DFT results

Task: estimate the PBE0-D3(BJ)/SMD//B3LYP-D4 result for Si(OH)2F-OH + H2O (H3PO4-assisted) in water, Si-O bond cleavage (3 extra explicit H2O, [etchant] = 1 M, associative pathway) (remark: this method missed its lab check).
Answer: Gibbs energy of the fourth transition state relative to the separated reactants (Si-O breaks, 25 °C) 51.7 kJ/mol and Gibbs energy of the product complex relative to the separated reactants (25 °C) 8.8 kJ/mol

Q: What does PBE0-D3(BJ)/SMD//B3LYP-D4 give for H3PO4-induced Ge–O bond scission in GeF3-OSi(OH)3 (a cluster representing germanium silicate) in water (3 extra explicit H2O, [etchant] = 1 M, associative pathway) (remark: this method missed its lab check; in ωB97M-V/SMD it lies below a neighboring minimum, so is no barrier from that side)?
A: The Gibbs energy of the fourth transition state relative to the separated reactants (H transfer, 25 °C) is -37.9 kJ/mol and the Gibbs energy of the fifth transition state relative to the separated reactants (H transfer, 25 °C) is -32.3 kJ/mol.

Q: What does ωB97M-V/C-PCM//B3LYP-D4 give for the aqueous cleavage of the Si-O bond of SiF3-OSi(OH)3 (a cluster model of SiO2) by H3PO4 (6 further explicit waters, etchant at 1 mol/L, associative path) (remark: this method missed its lab check)?
A: The Gibbs energy of the fourth transition state relative to the separated reactants (Si-O breaks and H transfer, 25 °C) is 53.9 kJ/mol and the Gibbs energy of the product complex relative to the separated reactants (25 °C) is 38.4 kJ/mol.

Task: estimate the ωB97M-V/SMD//B3LYP-D4 result for the silicon nitride wet-etch step in which aqueous HF with H3PO4 breaks the Si-N bond of the model cluster Si(NH2)2(OH)-N(SiH3)2 (3 more waters included explicitly, 1 mol dm⁻³ etchant with its components already associated, proceeds associatively) (remark: this method missed its lab check).
Answer: Gibbs energy of the fourth transition state relative to the separated reactants (Si-O breaks, 25 °C) -51.7 kJ/mol, Gibbs energy of the fourth intermediate relative to the separated reactants (adduct, 25 °C) -71.1 kJ/mol, Gibbs energy of the fifth transition state relative to the separated reactants (Si-O forms, 25 °C) -53.4 kJ/mol, Gibbs energy of the fifth intermediate relative to the separated reactants (adduct, 25 °C) -75.5 kJ/mol, Gibbs energy of the sixth transition state relative to the separated reactants (2 H transfers, 25 °C) -50.5 kJ/mol and Gibbs energy of the sixth intermediate relative to the separated reactants (adduct, 25 °C) -75.7 kJ/mol

Q: What does r2SCAN-D4/SMD//B3LYP-D4 give for the Si-N bond-breaking reaction in wet etching of silicon nitride by aqueous F⁻ (cluster model SiF3-N(SiH3)2) (4 extra explicit H2O, [etchant] = 1 M, associative pathway) (remark: this method missed its lab check)?
A: The Gibbs energy of the fourth transition state relative to the separated reactants (Si-N breaks, 25 °C) is -38.0 kJ/mol and the Gibbs energy of the product complex relative to the separated reactants (25 °C) is -63.8 kJ/mol.

Task: estimate the PBE0-D3(BJ)/SMD//B3LYP-D4 result for aqueous Si-N bond cleavage of Si(NH2)2-NH in the Si(NH2)2NH(SiH2NH)3 ring (silicon nitride cluster model) by water (in neat water with 3 additional explicit waters, associative route) (remark: this method missed its lab check).
Answer: Gibbs energy of the fourth transition state relative to the separated reactants (Si-N breaks, 25 °C) 27.8 kJ/mol and Gibbs energy of the product complex relative to the separated reactants (25 °C) -35.6 kJ/mol

Task: estimate the PBE0-D3(BJ)/SMD//B3LYP-D4 result for the aqueous cleavage of the V-O bond of VO(OH)2-OVO(OH)2 (a cluster model of V2O5) by HF2⁻ (3 further explicit waters, etchant at 1 mol/L, a path on which the metal first binds the new group) (remark: this method missed its lab check; includes the metal's uptake of water; the metal may hold too few waters; forms with a further bridge, which can be much lower, were left out).
Answer: Gibbs energy of the fourth transition state relative to the separated reactants (V-O breaks, 25 °C) 14.6 kJ/mol and Gibbs energy of the product complex relative to the separated reactants (25 °C) -10.7 kJ/mol

Q: What does ωB97M-V/C-PCM//B3LYP-D4 give for Si–O bond cleavage in Si(OH)3-OSi(OH)3 (a cluster model of SiO2) by HF in aqueous solution (1 extra explicit H2O, etchant concentration 1 mol/L, stepwise via adduct) (remark: this method missed its lab check; in ωB97M-V/SMD it lies below a neighboring minimum, so is no barrier from that side)?
A: The Gibbs energy of the fourth transition state relative to the separated reactants (Si-O breaks, 25 °C) is 31.7 kJ/mol.

Task: estimate the ωB97M-V/SMD//B3LYP-D4 result for HF2⁻-induced Si–Si cleavage of Si(SiH3)F2-SiH3 in water (cluster model for Si) (6 extra explicit H2O, [etchant] = 1 M, associative pathway) (remark: this method missed its lab check; in ωB97M-V/SMD it lies below a neighboring minimum, so is no barrier from that side).
Answer: Gibbs energy of the fourth transition state relative to the separated reactants (2 H transfers, 25 °C) 21.6 kJ/mol